compound	system	theory	remark	result
ScRh/SiGe(110) interface	-	r²SCAN with HSE06 band edges	this method failed its lab check	electron barrier 0.57 eV; hole barrier 0.46 eV
HfPd deposited on a-HfSiO4	-	r2SCAN meta-GGA	a learned potential made the glass; this method failed a lab check: effective work function on HfO₂	effective work function 3.936 eV
α-Ti3SiC2(0001)/cubic Ar(100) interface	-	r²SCAN+rVV10 with HSE06 band edges	this method failed a lab check: a barrier's change between two metals on one substrate	electron barrier 4.38 eV; hole barrier 6.03 eV
largely disordered Cd3Al deposited on a-Al2O3, with 7 interfacial O atoms per nm²	-	r²SCAN with HSE06 band edges	a learned potential made the glass; doubtful	hole barrier 3.637 eV
P42/mnm MgF2(101) on Fm-3m Ir(111)	-	r²SCAN+rVV10	this method missed its lab check	static permittivity of the film along the normal 4.80
cubic Ar(100)/cubic CsPbCl3(100) interface	-	r²SCAN+rVV10 with HSE06 band edges	-	valence offset (film less substrate) -5.96 eV
a-Be0.8Al0.2O1.1/Si stack	-	r2SCAN meta-GGA	a learned potential made the glass; this method failed its lab check	insulator density 2.464 g/cm³; insulator's optical permittivity 2.612
amorphous Ta0.8Nd0.2O2.3 on 4H-SiC	-	r2SCAN meta-GGA	a learned potential made the glass	insulator density 7.244 g/cm³; insulator's optical permittivity 4.042
substitutional B on the Si site at the NiSi(010)/Si(001) interface	at a coverage of 1.69 × 10¹⁴ atoms cm⁻²	r2SCAN meta-GGA	an idealized interface; this method failed its lab check	segregation energy (from the interior of Si) -1.14 eV; segregation energy (from the interior of NiSi) -1.42 eV; partition energy (inside NiSi less inside Si) 0.28 eV; shift of the electron barrier (doped less clean) 0.11 eV
Pd5B2/3C-SiC(110) interface	-	r²SCAN with HSE06 band edges	this method failed its lab check	electron barrier 0.51 eV; hole barrier 1.71 eV
tetragonal WSi2(110)/orthorhombic HfSi(001) junction	-	r²SCAN+rVV10	-	work of separation 3.04 J/m²; shortest distance across 2.49 Å; contact potential 0.51 eV
cubic Mo3Si(100)/tetragonal SrMoO4(101) junction	-	r²SCAN+rVV10	-	shortest distance across 2.07 Å; interface dipole 1.93 eV
Ir(111) on CaTiO3(001) (orthorhombic perovskite structure)	-	r²SCAN+rVV10	this method failed a lab check: a work of adhesion's change between two substrates	work of separation 1.09 J/m²; work of adhesion (at most twice the metal's surface energy) 1.09 J/m²; contact angle 129 degrees
orthorhombic Ti3B4(001)/cubic ScAuSn(110) junction	-	r²SCAN+rVV10	this method failed a lab check: work of separation	work of separation 2.53 J/m²
Cmcm Zr3AlN(001) on I-42d CuInTe2(103)	-	r²SCAN+rVV10 with HSE06 band edges	this method failed a lab check: a barrier's change between two metals on one substrate	electron barrier 0.16 eV; hole barrier 0.67 eV
δ-NbN(100)/tetragonal Cu2ZnSiTe4(001) interface	-	r²SCAN+rVV10 with HSE06 band edges	this method failed a lab check: a barrier's change between two metals on one substrate	electron barrier 0.09 eV; hole barrier 0.79 eV